Computed values

clean Si(001)-(2×1) surface, band of the antisymmetric Si-H stretch of SiH2 bonded to Ge and Si (mixed with the Si-H stretch of SiH2 bonded to Si; one mode per cell) at the reacting site after the step Si2H6(g) → Si2H5* + H* (at the two atoms of one dimer (bare Si and bare Ge)), A_cell = 2.4 nm² by rev-vdW-DF2 (remark: the product may have lower forms) -> mean internuclear distance r of the bonds taking part in the stretch 1.496 Å
α-cristobalite SiO2(101) surface with 4.9 single silanol groups per nm², band of the O-H stretch of weakly hydrogen-bonded OH bonded to Si (2 modes per cell) at the reacting site after the step O-H* + SiPh(OMe)3 → O-SiPh(OMe)2* + MeOH, A_cell = 1.6 nm² by r2SCAN+rVV10 (remark: the product may have lower forms) -> mean internuclear distance r of the bonds taking part in the stretch 0.966 Å, bond-projected interatomic force constant in Cartesian coordinates 48.1 eV/Å², hydrogen-bonded H···O separation 2.44 Å